Task: estimate the HSE06 result for an As atom (bonded to 2 Ga at 2.48 Å and 2 In at 2.63 to 2.70 Å; 3.6 Å from the defect's centre; 4.0 Å into the In0.5Ga0.5As from the interface) at O on As's site with added H (charge 0; 4.4 Å into the In0.5Ga0.5As from the interface) in a stack of As-terminated In$_{0.5}$Ga$_{0.5}$As(001)/Al$_{2}$O$_{3}$ heterostructure (remark: one small model of the interface; the alloy is an ordered stand-in).
Answer: intrinsic-atomic-orbital (IAO) charge of As (ground state) -0.18 e